| crystal | theory | remark | result |
|---|---|---|---|
| YSi2(10-10) [P6/mmm] contact to BaTiO3(11-20) [R3m] | r²SCAN+rVV10 with HSE06 band edges | this method failed a lab check: a barrier's change between two metals on one substrate | n-type SBH 0.242 eV; p-type SBH 3.42 eV |
| InGaSb2(100) [P-4m2] [zincblende (110)] on a La2TiO5(001) [Pnma] substrate | r²SCAN+rVV10 with HSE06 band edges | - | valence band lineup (InGaSb2 measured from La2TiO5) 3.01 eV; conduction band lineup (InGaSb2 measured from La2TiO5) -1.97 eV |
| Im-3m K(100) on Cmc21 Bi2GeO5(100) | r²SCAN+rVV10 | this method failed a lab check: work of separation | work per unit area to separate the interface into two free surfaces 0.956 J/m2 |
| I41/a AgTcO4(001) on Fm-3m BaSe(100) | r²SCAN+rVV10 | - | work per unit area to separate the interface into two free surfaces 0.601 J/m2; d_min (film–substrate) 2.55 angstrom; interface dipole potential 1.26 eV |
| TiC(100) [Fm-3m] contact to Mg2Sn(110) [Fm-3m] | r²SCAN+rVV10 with HSE06 band edges | this method failed a lab check: a barrier's change between two metals on one substrate | n-type SBH -0.195 eV; p-type SBH 0.236 eV |
| NiGa on InAs(001) | r²SCAN with HSE06 band edges | this method failed a lab check: a barrier's change between two contacts on one III–V crystal; this method failed a lab check: a barrier's change between two nitrides or other such compounds on Si or Ge | n-type SBH -0.122 eV; p-type SBH 0.372 eV |
| Au(100) [Fm-3m] contact to Ba3In2O6(001) [I4/mmm] | r²SCAN+rVV10 with HSE06 band edges | this method failed a lab check: a barrier's change between two metals on one substrate | n-type SBH 0.102 eV; p-type SBH 2.01 eV |
| Sn(110) [I41/amd]/KInTe2(110) [I4/mcm] interface, coincidence cell 2 | r²SCAN+rVV10 | this method failed a lab check: work of separation | work per unit area to separate the interface into two free surfaces 0.258 J/m2 |
| TaN(11-20) [P-6m2]/W5Si3(100) [I4/mcm] interface | r²SCAN+rVV10 | - | work per unit area to separate the interface into two free surfaces 2.78 J/m2; d_min (film–substrate) 2.02 angstrom; work function of TaN minus that of W5Si3 0.361 eV |
| ErMg(111) [Pm-3m]/CaAl4O7(100) [C2/c] interface | r²SCAN+rVV10 | this method failed a lab check: work of separation | work per unit area to separate the interface into two free surfaces 1.83 J/m2 |
| R-3m RbTmO2(0001) on Pnma LaScO3(100), fit 4 | r²SCAN+rVV10 | - | work per unit area to separate the interface into two free surfaces 0.267 J/m2; d_min (film–substrate) 3.06 angstrom; interface dipole potential -0.829 eV |
| ZnCN2(110) [I-42d] on a Ge(110) [Fd-3m] substrate | r²SCAN+rVV10 with HSE06 band edges | - | valence band lineup (ZnCN2 measured from Ge) -2.30 eV; conduction band lineup (ZnCN2 measured from Ge) 1.94 eV |
| ThO2(110) [Fm-3m]/CuInS2(110) [I-42d] interface | r²SCAN+rVV10 | - | work per unit area to separate the interface into two free surfaces 1.28 J/m2; d_min (film–substrate) 2.03 angstrom; interface dipole potential -2.80 eV |
| MgAg(100) [Pm-3m]/BN(110) [F-43m] interface | r²SCAN+rVV10 | this method failed a lab check: work of separation | work per unit area to separate the interface into two free surfaces 0.822 J/m2 |
| GeO2(100) [P42/mnm]/SrO2(001) [I4/mmm] interface | r²SCAN+rVV10 | - | work per unit area to separate the interface into two free surfaces 0.305 J/m2; d_min (film–substrate) 2.52 angstrom; interface dipole potential 0.487 eV |
| GeTe(100) [Fm-3m]/Na3AgO2(110) [Ibam] interface | r²SCAN+rVV10 | - | work per unit area to separate the interface into two free surfaces 1.05 J/m2; d_min (film–substrate) 1.85 angstrom; interface dipole potential 2.65 eV |